| formula | space group | case | theory | remark | result | experimental value |
|---|---|---|---|---|---|---|
| wurtzite aluminum nitride | P6_3mc | defect pair of Li incorporated on the Al sublattice and O incorporated on the N sublattice (Li_Al–O_N), charge +1, spin 1, about Cs symmetry, nucleus: N with 3 Al at 1.86 Å and 1 Li at 1.98 Å, 3.28 Å from the atom with the most spin | r2SCAN on HSE06 geometries | in a test radical the isotropic part was over 25% off the all-electron value | isotropic hyperfine parameter A_iso of ¹⁴N 7.47 MHz; dipolar hyperfine coupling T of ¹⁴N (A∥ = A_iso + 2T) 3.89 MHz | - |
| α-cristobalite SiO2(101) with 4.9 single silanols per nm² | - | band of the Si-O stretch of OH bonded to Hf and Si (mixed with the torsion of OH bonded to Si; 2 modes per cell) at the reacting site before the step Hf-O-H* + GaMe3 → Hf-O-GaMe2* + CH4 (earlier: HfCl4 binds at O-H and loses Cl as HCl, then H2O replaces the grafted group's Cl with OH, releasing HCl (three times)), 1.6 nm² cell | DFT (PBEsol) | not checked against measurements | IR intensity per cell from the dynamic dipole normal to the surface 55 km/mol | - |
| a-GaZnO (Ga:Zn = 5:1) | - | metal atom (of those within 4 Å) whose 1s level changes most at interstitial H (charge +1) | LAK ΔSCF on r2SCAN geometries | not checked against measurements; a learned potential made the glass; without the cell's charged background, about 0.2 eV higher per unit of positive charge; some sites include a lasting rearrangement of the glass | average Ga 2p binding energy shift for 22 sites occupied by Ga, with respect to the Ga average in the defect-free film 0.32 eV; minimum Ga 2p core-level shift (CLS) across 22 Ga sites, referenced to the mean Ga binding energy in the defect-free film -0.25 eV; XPS binding-energy shift of Ga 2p from the gallium average in the defect-free film (highest value among 22 sites where the probed atom is Ga) 0.70 eV; mean shift in Ga 2p core-electron binding energy (ΔCEBE) across the 16 sites whose first coordination shell is 4 O, measured from the Ga average in the defect-free film 0.37 eV; mean shift in Ga 2p core-electron binding energy (ΔCEBE) across the 5 sites whose first coordination shell is 5 O, measured from the Ga average in the defect-free film 0.19 eV; average Zn 2p binding energy shift for 11 sites occupied by Zn, with respect to the Zn average in the defect-free film 0.23 eV | - |
| Ni(tmeda)(C2H5)Cl adsorbed on Ni(111) | - | tmeda: tetramethylethylenediamine | optB88-vdW//rev-vdW-DF2 | the same calculation in rev-vdW-DF2 missed its lab check; some starts fell apart, so it may be short-lived | formation energy with Ni(s), CH4(g), NH3(g), HCl(g) and H2(g) as reference species 4.65 eV | - |
| α-aluminum oxide | R-3c | Si incorporated on the Al sublattice (Si_Al), total spin moment of 0 μB in the -1 charge state and 1 μB in the -2 charge state | DD-r2SCAN | it has rearranged away from the named sites; from an extrapolated curve; such values missed their lab check | ΔE_rel at q = -2, initial geometry q = -1 2.93 eV; SHR in charge state -2, from the geometry of charge state -1 66 | - |
| (CH3)2NNH2(a) → N(CH3)2(a) + NH2(a) on fluorine-precovered rhodium (111) at 9.9 F nm⁻² | - | A = 1.01 nm² | harmonic transition-state theory on RPBE//rev-vdW-DF2 | the barrier may be too high, as the path starts above the reactants' lowest state; any barrier to entering the layer is left out; may be too fast, as any rise to the separated fragments isn't counted | log10 of the reactive sticking coefficient at 300 °C, neglecting site blocking by the layer -4.7 | - |
| amorphous multicomponent oxide with In, Ga and Zn cations in a mole ratio of 1:1:2 | - | Zn atom (neighbours O at 1.90, 1.95 and 2.08 Å; H at 1.61 Å; nearest metal In at 3.21 Å; 1.61 Å from the defect) at interstitial H (charge -1; as H on metal; nearest metals Zn at 1.6 Å, Ga at 1.8 Å, Zn at 2.9 Å, Ga at 3.0 Å and Ga at 3.3 Å) | HSE06 on r2SCAN geometries | such values missed their lab check; a learned potential made the glass; usually not the lowest form at this charge; includes a lasting rearrangement of the glass | ⁶⁷Zn NMR quadrupolar coupling parameter C_Q 19.8 MHz; EFG asymmetry parameter η 0.74 | - |
| Mo (molybdenum) | Im-3m | (210) slab, 15.5 Å thick slab, relaxed (1×1) surface, cleaved between atomic layers 0.70 Å apart | r2SCAN meta-GGA | r2SCAN probably overstates the clean faces' magnetism | E_vac − EF 4.08 eV | Mo (bcc, Im-3m): work function 4.24 eV |
| monoclinic HfO2 | P21/c | La on Hf's site next to interstitial Cu, charge -2, atom: Hf with 7 O at 2.12 to 2.29 Å and 1 Cu at 2.58 Å, 2.6 Å from the defect | HSE06 ΔSCF on r2SCAN geometries | such values missed their lab check, which had only other elements; the frozen core may make Hf's shifts 10 to 20% too large | ΔEB(Hf 4f) relative to the perfect crystal -1.40 eV | - |
| wurtzite GaN | P63mc | S on N's site next to a vacancy of Ga, charge 0, spin 1, about C1 symmetry, nucleus: N with 3 Ga at 1.93 to 1.94 Å, with the most spin, mean of 2 alike | HSE06 hybrid DFT | - | isotropic hyperfine parameter A_iso of ¹⁴N 18.7 MHz; dipolar hyperfine coupling T of ¹⁴N (A∥ = A_iso + 2T) 19.4 MHz; CQ(¹⁴N) 4.18 MHz; EFG asymmetry parameter η 0.04; spin-up minus spin-down electron count in the atom's Voronoi cell 0.850 electrons; s-projected spin magnetization within the atom's PAW sphere 0.024 electrons | - |
| substitutional W on Al sites at the RuAl(110)/3C-SiC(111) interface (Si-terminated SiC) | - | Γ = 1/1.64 atoms/nm², 13:20 interface supercell, twisted by 16.1°, SiC lattice strained 0.8% and -1.3% | RPBE | the same calculation in r2SCAN missed its lab check; an idealized interface, with no sites tried inside the SiC | ΔW_sep per solute atom (Rice-Wang), solute on the RuAl fracture surface, negative for embrittlement -0.17 eV | - |
| gaseous AlMe3(OMe2) | - | name: (dimethyl ether)trimethylaluminium | G0W0@ωB97X-D3(BJ)//ωB97X-D3(BJ) | not checked against measurements | binding energy of occupied level 14 counted down from the HOMO, degenerate levels counted once 24.7 eV; binding energy of occupied level 15 counted down from the HOMO, degenerate levels counted once 33.6 eV | - |
| PtAl2 (platinum dialuminide) | Fm-3m | interstitial O (O_i), alternative low-energy O site with 3 Al neighbours, off-lattice Pt relaxation, 1.15 Å from the closest ideal Pt position | r2SCAN meta-GGA | rough, from a coarse k-mesh | relaxation volume 5.6 Å3 | - |
| unmodified ZrN (100) surface | - | ordered monolayer of the phosphonic acid C18H39O3P (R-PO(OH)2 → RPO3H* + ½ H2, R = octadecyl), 3.82 × 10¹⁴ molecules/cm², 2 per cell | rev-vdW-DF2 | this kind of calculation missed its lab check | SAM thickness (uncoated surface's top atom to molecules' top atom, H atoms excluded) 18.6 Å | - |
| diamond cubic silicon | - | defect pair of a substitutional Ge impurity and a substitutional Te impurity (Ge_Si–Te_Si), total spin moment of 1 μB in the +1 charge state and 0 μB in the 0 charge state | r2SCAN meta-GGA | depends on the cell's size | ΔQ in the one-dimensional configuration coordinate diagram (+1/0) 0.36 amu^½ Å; max. atomic displacement, +1/0 0.03 Å | - |
| gas-phase dissociative ionization e⁻ + GaMe2(iPr-amd) → GaMe2 + iPr-amd⁺ (rearranged) + 2 e⁻ | - | iPr-amd: N,N'-diisopropylacetamidinato | PBE0-D3(BJ)//ωB97X-D3(BJ) | not checked against measurements | 0 K thermochemical limit for the reaction 9.75 eV | - |
| 4H-polytype SiC(000-1) with a single H on each top C atom, after it has adsorbed 2.0 O per nm² | - | cell area 0.98 nm² | r2SCAN+rVV10 | a rebuilt layer, which a real surface needn't reach; on the hexagonally stacked one of this polytype's two terraces | initial mean Bader charge of surface Si later bonded to 1 added O 2.91 e; average Bader charge on surface Si atoms with 1 added O, after surface modification 3.00 e; pre-modification average Si–C back-bond distance (bonds that remain unbroken) at surface Si sites that bind 1 added O 1.879 Å; avg. Si-C back bond length, modified surface, intact bonds, surface Si with 1 added O 1.853 Å | - |
| NbCl5 adsorbate on a clean CoSi2(111) substrate ending in a Si/Co/Si trilayer | - | intact molecule, surface coverage 0.91 nm^-2 | rev-vdW-DF2 | partly dissociated, with a bond stretched by over 18%; at best metastable, as a reacted form is lower in r2SCAN+rVV10 | shortest Nb_ads–Co_surf bond distance 2.72 Å | - |
| the reaction C6H6* → cyclo[CCHCHCHCHCH]* + H* on Si-terminated Mo3Si(110) precovered with 17.7 Si per nm² | - | 1.35 nm² cell | harmonic transition-state theory on RPBE//rev-vdW-DF2 | the search may have missed a lower arrangement of the layer; the reactant is unbound in this method, so this means little | log10(kf/s⁻¹) at 200 °C 4.0; log10(kf/s⁻¹) at 300 °C 5.4; log10(kf/s⁻¹) at 400 °C 6.4 | - |
| Mn(C10H12N2O8)(H2O)²⁻ (aq) | - | pentagonal bipyramidal, sextet, ligand bound by 2 amine N and 4 carboxyl O; ligand, in any protonation state: ethylenediaminetetraacetate | B3LYP-D4/C-PCM with no outer waters | - | minimum Mn–O_carboxyl bond distance 2.157 Å; max r(Mn–O) for bound carboxyl O 2.291 Å; r_min(Mn–N_amine) 2.420 Å; longest manganese–amine N bond length 2.428 Å; Mn–OH₂ distance 2.361 Å | - |
| O interstitial in a monoclinic HfO2(010) stack sandwiched between TiN(001) electrodes, with 3.7 more O atoms per nm² | - | in m-HfO2, 6.7 Å from the electrode surface plane at interface 1, areal density 9.4×10¹³ cm⁻² | LAK | one site in one model; a lone defect's would differ; only one void was searched; not checked against measurements | formation energy at the metal gate Fermi level, chemical potential from O2 molecules -1.00 eV | - |
| HfZrO4 (HZO) | Pc | Rh incorporated on the Hf sublattice (Rh_Hf), total spin moment of 1 μB in the 0 charge state and 0 μB in the -1 charge state | r2SCAN meta-GGA | the host also self-traps holes; such energies were too low in their lab check | vertical transition energy for radiative hole capture, initial charge state -1 0.61 eV; vertical absorption energy for exciting a valence band electron to the defect at charge 0 2.25 eV | - |
| bond scission in adsorbed CH3CH2CH2 yielding CH3CHCH2* + H* on the Si/Ti-terminated (131) plane of the C54 polymorph of TiSi2 (Miller indices for a < b < c) | - | - | optB88-vdW//rev-vdW-DF2 | the same calculation in rev-vdW-DF2 missed its lab check | ETS − EIS, with the adsorbed reactant as initial state 0.65 eV | - |
| self-trapped holes (a peroxide at charge +2) in amorphous Ga-Zn oxide (Ga:Zn = 1:2) | - | localized within a few Å of a VBM O site, initial d(O–Zn) = 1.94, 1.95, 1.99, 2.04 Å | DD-PBE0 | a learned potential made the glass; not checked against measurements, and a related check on crystals missed; one site in one model | (0/2+) defect level below the bottom of the conduction band 2.90 eV; (0/2+) defect level above the top of the valence band 1.08 eV | - |